Calculated properties

orthorhombic K4Ca2Cd2BiSb3 (Fmm2) by HISS -> atomic volume 35.4 Å3/atom
Y2LuAlS6 (R3) by DFT-HSE06 -> atomic volume 22.6 Å3/atom